First-principles data

With LAK on r²SCAN geometries, we obtain for a metal with a share of the trapped electrons at interstitial H (charge -1; with two electrons trapped on metals) in amorphous InGaZnO_x (In/Ga/Zn molar ratio 4/2/3) (remark: such values missed their lab check, which had only other elements; a learned potential made the glass; most sites may ionize in a larger cell; some sites include a lasting rearrangement of the glass; most sites are probably less stable than at charge +1) a ¹¹⁵In C_Q magnitude (mean of 28 In sites) of 267 MHz, a smallest ¹¹⁵In NMR quadrupolar coupling magnitude C_Q among 28 sites where the atom in question is indium of 83 MHz, a maximum magnitude of the ¹¹⁵In quadrupolar coupling constant C_Q over 28 In sites of 429 MHz, a standard deviation (1σ) of the magnitude of the ¹¹⁵In quadrupolar coupling constant C_Q over 28 In sites of 95 MHz, a mean magnitude of the ¹¹⁵In quadrupolar coupling constant C_Q over the 8 sites coordinated by 3 O of 338 MHz and a mean magnitude of the ¹¹⁵In quadrupolar coupling constant C_Q over the 15 sites coordinated by 4 O of 269 MHz.
With r²SCAN+rVV10, we obtain for one CO2 molecule in amorphous SiO2 with one OH group to six Si (modelled as Si36O75H6) (at one cell's bottleneck, centred 0.7 Å from the nearest atom of the undisturbed glass, closest contact O to H 1.97 Å) (remark: the glass is a bond-switching model; a lower path may be missing) a distance covered in the barrier-crossing hop of 1.5 angstrom, a maximum displacement of any glass atom between the initial and final states of the hop of 1.3 angstrom, a migration energy Em for that individual jump from its shallower side, computed with coarser settings of 0.02 eV and a diffusion barrier of that individual hop from its more stable site, with coarser settings of 0.26 eV.
Calculations on the reaction of SiCl(CH3)3 with HCl to form SiCl2(CH3)2 and CH4 in the gas phase with transition-state theory with Eckart tunneling on ωB97M-V//ωB97X-D3(BJ) (remark: this method missed its lab check on rates) yield a log10 of the reaction efficiency k/k_coll at 100 °C in the high-pressure limit of -25.6, a log10 of the reaction efficiency k/k_coll at 200 °C in the high-pressure limit of -21.1, a log10 of the reaction efficiency k/k_coll at 300 °C in the high-pressure limit of -18.1 and a log10 of the reaction efficiency k/k_coll at 400 °C in the high-pressure limit of -16.0.
Calculations on a Zn atom (bonded to 4 O at 1.93 to 2.06 Å) in amorphous InGaZnO4 (defect-free, quenched sample 1) with LAK on r²SCAN geometries (remark: such values missed their lab check; a learned potential made the glass) yield a ⁶⁷Zn NMR quadrupolar coupling parameter C_Q of -20.6 MHz.
Calculations on gaseous Zr(MeCp)⁺ (cation of: (methylcyclopentadienyl)zirconium) with ωB97M-V//ωB97X-D3(BJ) yield a GS spin multiplicity of 3.
Calculations on F_O in amorphous In-Ga-Zn-O (In:Ga:Zn = 4:1:1) (O site, original bond lengths 2.02 Å (Zn) and 2.16, 2.16, 2.39 Å (In), Fermi energy at the CBM, relative to ½F2 and ½O2) with DFT-HSE06 (remark: a learned potential made the glass; not checked against measurements; one site in one model; in a larger cell the conduction band may take its electrons) yield a defect formation energy, q = -1 of 0.31 eV.
Calculations on substitutional Ge at a site 4.4 Å below the Ir(111) surface with BEEF-vdW on rescaled rev-vdW-DF2 geometries (remark: the same calculation in rev-vdW-DF2 missed its lab check on pure metals) yield an E_f(Ge_Ir) with respect to solid Ge and Ir of 0.57 eV.
Calculations on SiH2OC(CH3)(CHC(CH3)(O)) adsorbed on Mo(111) with rev-vdW-DF2 (remark: some starts fell apart, so it may be short-lived) yield a d_min(C–Mo), adsorbate C to surface Mo of 2.28 angstrom, a d_min(O–Mo), adsorbate O to surface Mo of 2.14 angstrom, a d_min(Si–Mo), adsorbate Si to surface Mo of 2.49 angstrom, a d_min(H–Mo), adsorbate H to surface Mo of 1.92 angstrom, a maximum C-C bond length within the adsorbate of 1.51 angstrom and an internal C-O bond length of the adsorbate of 1.41 angstrom.
Calculations on an O atom (bonded to 3 In and 1 Zn; 3.69 Å from the defect) at interstitial H (charge +1; as a hydroxyl; nearest metals Ga at 2.4 Å, Ga at 2.7 Å, In at 2.7 Å, Zn at 2.8 Å and Ga at 2.9 Å) in amorphous InGaZnO_x (In/Ga/Zn molar ratio 2/3/1) with DFT-r2SCAN (remark: such values missed their lab check; a learned potential made the glass) yield a ¹⁷O QCC (C_Q) of 1.56 MHz and an asymmetry parameter η of the electric field gradient tensor of 0.27.
Calculations on an interstitial copper atom in Si2ON2 (No. 36) with G₀W₀@r²SCAN + r²SCAN relaxation energies (remark: a lower state may be missing; less sure for a partly filled d or f shell; the carriers may be the host's own; an unsure finite-size correction; a charge may not be stable; the host's gap may be too narrow; not converged with the cell's size; not checked against measurements) yield a transition level ε(2+/+) measured from the VBM of 0.45 eV.
Calculations on the reaction Ru(cyclo[CCHCHCHCH])(CH3)(CO)2* → Ru(CH3)(CO)2* + cyclo[CCHCHCHCH]* on Ru(0001) with rev-vdW-DF2 (remark: this method puts whole depositions too far uphill) yield a surface reaction energy ΔE, each adsorbate in its own cell of 0.82 eV.
Calculations on an O atom (bonded to 3 Hf at 2.07 to 2.10 Å; 2.8 Å from the defect's centre; 3.2 Å into the monoclinic HfO2 from the interface) at an O vacancy with added 2 H (charge 0; 1.2 Å into the monoclinic HfO2 from the interface) in a stack of HfO2 (monoclinic, (001) orientation) on SiO2 (amorphous) with PBEsol ΔSCF on HSE06 geometries (remark: atoms' shifts narrowly missed their lab check; one small model of the interface) yield an O 1s core-level shift relative to the same atom in the defect-free structure of -0.06 eV, an initial-state component of the O 1s CLS vs. the same atom in the defect-free cell of 0.01 eV and a contribution of final-state screening to the oxygen 1s XPS shift compared with the same atom without the defect of -0.07 eV.
Calculations on the dissociation of SiH2* into SiH* and H* on the Si-terminated TiSi(210) surface (lattice parameters b < c < a) with harmonic transition-state theory on RPBE//rev-vdW-DF2 yield a decadic logarithm of the forward rate coefficient in s⁻¹ at 200 °C of 7.5, a decadic logarithm of the forward rate coefficient in s⁻¹ at 300 °C of 8.6, a decadic logarithm of the forward rate coefficient in s⁻¹ at 400 °C of 9.3 and a common logarithm of the rate constant of the back reaction in s⁻¹ per site, at 300 °C and unit coverages of 11.1.
With HISS, we obtain for N on O's site in amorphous In-Ga-Zn oxide (In:Ga:Zn = 5:1:6) (at an O site originally bonded to Zn at 1.97 Å, In at 2.05 Å, In at 2.12 Å, Zn at 2.33 Å) (remark: a learned potential made the glass; not checked against measurements, and a related check on crystals missed; one site in one model) a transition level ε(+/-) measured down from the CBM of 1.09 eV and a transition level ε(+/-) measured from the VBM of 1.94 eV.
With PBEsol on rescaled r²SCAN geometries, we obtain for a free-standing 0.88 nm thick (100) film of CoSi (P213) (16 atomic layers, both faces Co/Si-terminated and cut 0.87 Å above the next Co/Si layer) (remark: functionals differ widely on its moments) a maximum magnetic moment per atomic site of 0.00 μB.
Calculations on CHC adlayer on the Al/Co-terminated CoAl(110) surface (periodic surface cell of 0.91 square nanometres) with RPBE//rev-vdW-DF2 (remark: not checked against measurements; lies above a mixture of thinner and denser layers in rev-vdW-DF2) yield a mean reaction energy per adsorbate for forming the adlayer from CH4(g) and H2(g), at 2.2 nm⁻² of 3.09 eV and a mean reaction energy per adsorbate for forming the adlayer from CH4(g) and H2(g), at 3.3 nm⁻² of 3.06 eV.